At the BEEF-vdW level, strontium copper germanide (SrCuGe) (P6$_{3}$/mmc, no. 194) shows a lowest zone-centre optic mode frequency (negative when imaginary) of 66.63 cm^-1.
According to DFT (r2SCAN), strontium tin fluoride (SrSnF$_{6}$) (P312, no. 149) (sheared by +1.8% between the [11$\bar{2}$0] and [1$\bar{1}$00] axes) has a lowest zone-centre optic mode frequency (negative when imaginary) of 53.27 cm^-1, a mean electronic dielectric constant ε$_{∞}$ of 1.974 and a directionally averaged long-wavelength refractive index of 1.405.